Formula  Case  Functional  Remark  Initial-state Bader charge of Zn (no core hole) [e]  Q_Bader of Zn (final state, incl. core-hole charge) [e]  Range of initial-state Zn 2p3/2 core-level shifts among like atoms (max − min) [eV]
bare wurtzite ZnO(10-10)  surface Zn atom (bonded to 3 O, and to O of the adsorbate; level with the adsorbate-free surface's top heavy atom; one of 2 alike) beside reacted hexafluoroacetylacetone (enol) (split into C5HF6O2 (on Zn) and H (on O)), coverage 0.75 per nm²  r²SCAN on r²SCAN+rVV10 geometries  other products may be lower  1.31  1.90  0.30